First-principles data

r²SCAN predicts that TaZnGe2 [P4/nmm] has a density of states within about 0.2 eV of the Fermi level of 0.427 states/eV per atom.
DFT-LDA gives rhombohedral ordered Si$_{2.5}$Ge$_{1.5}$C [R3m, #160] (at 4 GPa) a density of states within about 0.2 eV of the Fermi level of 0.160 states/eV per atom.